{"compound": "alpha-quartz silica", "space_group": "P3_221, #154", "system": "aluminum-gallium pair (Al_Si–Ga_Si), charge -1, spin 1/2, about C1 symmetry, nucleus: Si with 4 O at 1.58 to 1.63 Å, 3.67 Å from the atom with the most spin", "method": "HSE", "remark": "the isotropic part lacks core polarization", "²⁹Si A-tensor principal component of least magnitude [MHz]": 0.41, "²⁹Si A-tensor principal component of second-largest magnitude [MHz]": 1.18, "largest-magnitude principal value of the ²⁹Si hyperfine tensor [MHz]": 1.36}
{"compound": "Si2N2O", "space_group": "Cmc21", "system": "C on N's site next to N on O's site, charge +1, spin 1/2, about C1 symmetry, nucleus: Si with 1 O at 1.61 Å, 2 N at 1.72 to 1.73 Å and 1 C at 1.89 Å, 2.93 Å from the atom with the most spin", "method": "HSE", "remark": "the isotropic part lacks core polarization", "²⁹Si A-tensor principal component of least magnitude [MHz]": -32.1, "²⁹Si A-tensor principal component of second-largest magnitude [MHz]": -32.9, "largest-magnitude principal value of the ²⁹Si hyperfine tensor [MHz]": -50.2}
{"compound": "4H-SiC", "space_group": "P63mc", "system": "Hg on Si's site, 4H polytype, charge +1, spin 3/2, on the hexagonal site of Si, about C3v symmetry, nucleus: Si with 4 C at 1.88 to 1.89 Å, 3.36 Å from the atom with the most spin, mean of 3 alike", "method": "HSE", "remark": "the isotropic part lacks core polarization", "²⁹Si A-tensor principal component of least magnitude [MHz]": 1.02, "²⁹Si A-tensor principal component of second-largest magnitude [MHz]": 1.35, "largest-magnitude principal value of the ²⁹Si hyperfine tensor [MHz]": 1.42}
{"compound": "silicon (Si)", "system": "substitutional chlorine impurity, charge 0, spin 1/2, about C1 symmetry, nucleus: Si with 4 Si at 2.35 to 2.36 Å, 3.65 Å from the atom with the most spin", "method": "HSE", "remark": "may be spin-contaminated; the isotropic part lacks core polarization", "²⁹Si A-tensor principal component of least magnitude [MHz]": -29.7, "²⁹Si A-tensor principal component of second-largest magnitude [MHz]": -31.5, "largest-magnitude principal value of the ²⁹Si hyperfine tensor [MHz]": -38.8}
{"compound": "tetragonal hafnium silicate (HfSiO4)", "space_group": "I4_1/amd, #141", "system": "lanthanum-lanthanum pair (La_Hf–La_Hf), charge 0, spin 1, about C1 symmetry, nucleus: Si with 4 O at 1.59 to 1.65 Å, 1.65 Å from the atom with the most spin", "method": "HSE", "remark": "the defect's images may have set the spin's place; the isotropic part lacks core polarization", "²⁹Si A-tensor principal component of least magnitude [MHz]": 11.7, "²⁹Si A-tensor principal component of second-largest magnitude [MHz]": 12.9, "largest-magnitude principal value of the ²⁹Si hyperfine tensor [MHz]": 13.3}
{"compound": "aluminum nitride (AlN)", "system": "silicon-vacancy pair (Si_Al–V_N), charge -1, spin 1/2, about Cs symmetry, nucleus: Si with 3 N at 1.83 to 1.87 Å, part of the defect, 2.78 Å from the atom with the most spin", "method": "HSE", "remark": "the isotropic part lacks core polarization", "²⁹Si A-tensor principal component of least magnitude [MHz]": 12.8, "²⁹Si A-tensor principal component of second-largest magnitude [MHz]": 19.8, "largest-magnitude principal value of the ²⁹Si hyperfine tensor [MHz]": 24.8}
{"compound": "monoclinic hafnia", "system": "silicon-tungsten pair (Si_Hf–W_Hf), charge -1, spin 1/2, about C1 symmetry, nucleus: Si with 3 O at 1.67 to 1.70 Å, part of the defect, 4.2 Å from the atom with the most spin", "method": "HSE", "remark": "may be spin-contaminated; the isotropic part lacks core polarization", "²⁹Si A-tensor principal component of least magnitude [MHz]": 1689, "²⁹Si A-tensor principal component of second-largest magnitude [MHz]": 1690, "largest-magnitude principal value of the ²⁹Si hyperfine tensor [MHz]": 1867}
{"compound": "zinc-blende SiGe", "space_group": "F-43m", "system": "Ni on Si's site, an ordered alloy, charge +1, spin 1/2, about C3v symmetry, nucleus: Si with 4 Ge at 2.40 Å, 7.84 Å from the atom with the most spin, mean of 3 alike", "method": "HSE", "remark": "sensitive to the k-mesh; the isotropic part lacks core polarization", "²⁹Si A-tensor principal component of least magnitude [MHz]": -3.43, "²⁹Si A-tensor principal component of second-largest magnitude [MHz]": -3.53, "largest-magnitude principal value of the ²⁹Si hyperfine tensor [MHz]": -7.05}